Computed values

We ran DFT-r2SCAN on Sc2Pt4ZnSi3 in P-4m2, #115 and found that its resistivity times mean free path along worst axis is 22.8 ×10⁻¹⁶ Ω m². We ran DFT-r2SCAN on Sc6Mo7 in R-3m, #166 and found that its resistivity times mean free path along worst axis is 25.4 ×10⁻¹⁶ Ω m². When Pd3Te4 in R-3m, #166 is calculated with r2SCAN+rVV10, the resistivity times mean free path along worst axis is 24.7 ×10⁻¹⁶ Ω m². When Y3Rh4Zn in R-3m, #166 is calculated with DFT-r2SCAN, the resistivity times mean free path along worst axis is 16.9 ×10⁻¹⁶ Ω m². When GeP in P-3m1, #164 is calculated with r2SCAN+rVV10, the resistivity times mean free path along worst axis is 37.4 ×10⁻¹⁶ Ω m². We ran DFT-r2SCAN on Ce2PaO6 in P-3m1, #164 and found that its resistivity times mean free path along worst axis is 718 ×10⁻¹⁶ Ω m² and its spin polarisation of current is 100 %. We ran DFT-r2SCAN on Y2PtZn5 in Cmcm, #63 and found that its resistivity times mean free path along worst axis is 35.9 ×10⁻¹⁶ Ω m². When Ca2Zn12Al5 in R-3m is calculated with DFT-r2SCAN, the resistivity times mean free path along worst axis is 21.8 ×10⁻¹⁶ Ω m². When La3Hf in I4/mmm is calculated with DFT-r2SCAN, the resistivity times mean free path along worst axis is 13.4 ×10⁻¹⁶ Ω m². We ran DFT-r2SCAN on MgGa12Al6 in R-3, #148 and found that its resistivity times mean free path along worst axis is 8.37 ×10⁻¹⁶ Ω m². When Sc4Sn2CN in P-3m1, #164 is calculated with DFT-r2SCAN, the resistivity times mean free path along worst axis is 177 ×10⁻¹⁶ Ω m². When Hf3IrAl3Si2 in P-62m, #189 is calculated with DFT-r2SCAN, the resistivity times mean free path along worst axis is 31.2 ×10⁻¹⁶ Ω m². We ran DFT-r2SCAN on WN in Cm, #8 and found that its resistivity times mean free path along worst axis is 74.9 ×10⁻¹⁶ Ω m². We ran DFT-r2SCAN on Y3Ag2Zn4 in C2/m, #12 and found that its resistivity times mean free path along worst axis is 13.8 ×10⁻¹⁶ Ω m². We ran DFT-r2SCAN on VPt6Ga in P4/mmm and found that its resistivity times mean free path along worst axis is 21.4 ×10⁻¹⁶ Ω m². We ran DFT-r2SCAN on CaY2SnN in P4/mmm and found that its resistivity times mean free path along worst axis is 23.4 ×10⁻¹⁶ Ω m². We ran DFT-r2SCAN on HoFe6Ga6 in Immm and found that its resistivity times mean free path along worst axis is 28.9 ×10⁻¹⁶ Ω m² and its spin polarisation of current is 67 %. When CaRu2SiP in I4mm, #107 is calculated with DFT-r2SCAN, the resistivity times mean free path along worst axis is 15.8 ×10⁻¹⁶ Ω m². We ran DFT-r2SCAN on Zr2TiN3 in Immm, #71 and found that its resistivity times mean free path along worst axis is 8.83 ×10⁻¹⁶ Ω m². We ran DFT-r2SCAN on Zr8C4O in P-4m2 and found that its resistivity times mean free path along worst axis is 22.7 ×10⁻¹⁶ Ω m². When Ti3TaMo in C2/m, #12 is calculated with DFT-r2SCAN, the resistivity times mean free path along worst axis is 24.1 ×10⁻¹⁶ Ω m². When TlCr2Se4 in P2/m, #10 is calculated with r2SCAN+rVV10, the resistivity times mean free path along worst axis is 113 ×10⁻¹⁶ Ω m² and the spin polarisation of current is 36 %. We ran DFT-r2SCAN on Sr2Pd12Si7 in P-6 and found that its resistivity times mean free path along worst axis is 29.0 ×10⁻¹⁶ Ω m². We ran DFT-r2SCAN on Ba3Pd4As4 in C2/m, #12 and found that its resistivity times mean free path along worst axis is 42.7 ×10⁻¹⁶ Ω m².